Simulation summary

| Formula | System | Theory | Remark | Average tail tilt angle from the surface normal [deg] |
|---|---|---|---|---|
| Cu(111) (clean surface) | ordered monolayer of the amine C4H11N (R-NH2 → RNH2*, R = butyl), coverage 5.21 molecules nm⁻², 2 per surface cell | rev-vdW-DF2 | this kind of calculation missed its lab check; such tilts were far too large; not every molecule is bonded to the surface | 9.5 |
| bare α-Al2O3(0001) | ordered monolayer of the carboxylic acid C13H10O2 (R-COOH → RCOO* + H*, R = biphenyl-4-yl, H* on a surface anion), 5.11 molecules per nm², 2 per cell | rev-vdW-DF2 | this kind of calculation missed its lab check; such tilts were far too large | 8 |